DFT results

bare monoclinic-phase HfO2 (001) substrate, F atom (bonded to C, and to Hf of the surface; F-C 1.43 Å, F-surface Hf 2.43 Å) of intact adsorbed hexafluorobutadiene, coverage 0.95 per nm² by PBEsol ΔSCF on r2SCAN+rVV10 geometries (remark: not checked against measurements; the surface is metastable, as it has a lower form; at best metastable, as a reacted form is lower; a bond of the surface opens) => F 1s core-electron binding energy shift (ΔCEBE) from F attached to C by a bond of 1.35 Å in gaseous C4F6 -0.88 eV
α-cristobalite SiO2(101) with 4.9 single silanols per nm², F atom (in ClF2; bonded to Cl; F-Cl 1.77 Å) of reacted ClF3 (split into ClF2HO (with OH from the slab, with no bond to the surface) and F (on Si)), coverage 0.61 per nm² by HSE06 ΔSCF on r2SCAN+rVV10 geometries (remark: not checked against measurements; other products may be lower) => ΔBE F 1s vs. gaseous ClF3 reference averaged over 3 F atoms bonded to Cl -3.48 eV